Computed values

| compound | space group | case | functional | remark | volume [Å³ per atom] |
|---|---|---|---|---|---|
| In3Ag5O4 | Cm | - | rev-vdW-DF2 | - | 19 |
| Al2NP | P-4m2 | - | PBE+D3(BJ) | - | 15 |
| Ba<sub>2</sub>CaReS<sub>6</sub> | I4/m | -2% uniaxial strain parallel to [001] | DFT-PBEsol | - | 24 |
| ZrGe<sub>2</sub>SiO<sub>8</sub> | P2/m | - | DFT-PBE | - | 10 |
| W<sub>2</sub>IrPt | Pmm2 | +3% uniaxial strain parallel to [010] | DFT-PBEsol | - | 15 |
| Ge2SiC | P-6m2 | at 2 GPa | DFT (LDA) | doubtful: it relaxed to a cell whose proportions differ from the given one's by over 8% | 17 |
| scandium tantalate | Cmc2<sub>1</sub> | - | SevenNet-l3i5 (machine-learned potential) | - | 13 |
| CsLaHf2Se6 | P-6m2 | - | DFT-PBEsol | - | 26 |
| HfTiSi4 | Amm2 | +1.5% uniaxial strain along [100] | PET-OMAD-S (machine-learned potential) | - | 15 |
| Ti2CN | Cmmm | - | DFT-PBEsol | - | 10 |
| ZrTi<sub>2</sub>VSi<sub>4</sub> | Pmm2 | under an applied pressure of 16 GPa | DFT-r2SCAN | - | 14 |
| iron monosilicide | P6<sub>3</sub>/mmc | initial structure: wurtzite | DFT (LDA) | doubtful | 14 |